First-principles data

Formula & Space group & System & Theory & Ionisation energy [eV] \\
\hline
ordered BeTe$_{0.6}$Se$_{0.4}$ (101) surface & C2 & - & r2SCAN+rVV10 & 5.8 \\
ZnWO$_4$ (zinc tungstate) & P2/c & (010)-oriented surface & r2SCAN+U & 7.4 \\
GeSi$_2$O$_6$ (11$\bar{1}$) surface & C2/c & - & DFT (PBEsol) & 8.3 \\
Sc3Ga5O12 & P-1 & (110) surface & DFT (r2SCAN) & 6.8 \\
MgCdBr4 & C2/m & (100) surface & DFT (r2SCAN) & 7.5 \\
scheelite-type hafnium germanate (001) surface & - & - & r2SCAN+rVV10 & 7.9 \\
Ba$_2$Cu$_2$Cd$_2$S$_5$ (10$\bar{1}$) surface & C2/m & - & r2SCAN+rVV10 & 4.5 \\
CuGa2AsTe2 & I-4m2 & (001) surface & DFT (r2SCAN) & 4.7 \\
LiCuO (110) surface & I4/mmm & - & DFT (r2SCAN) & 3.9 \\
BaSrLaBiO$_6$ (1$\bar{1}$2) surface & P$\bar{1}$ & - & DFT (r2SCAN) & 4.8 \\
CdGe$_2$O$_5$ (110) surface & P$\bar{1}$ & - & DFT (r2SCAN) & 7.3 \\
KZnAs (11$\bar{2}$4) surface & P6$_3$/mmc & - & DFT (r2SCAN) & 3.8 \\